HfZrO4 [Pc, monoclinic], carbon at the oxygen position, on the O sublattice with 1 Hf and 2 Zr neighbours, average bond length 2.11 Å, total magnetization 0 μB for q = 0 and 1 μB for q = -1, in a metastable structure at q = -1; HISS + one-dimensional multiphonon theory with HSE06 coupling (remark: one charge is never the lowest (negative U); a lower electronic state was found; one vibration describes it poorly; from an extrapolated curve; other routes probably dominate; such values missed their lab check badly, and real capture can be far faster); direct multiphonon capture cross-section at 300 K (electron capture at charge 0): 9.3e-18 cm²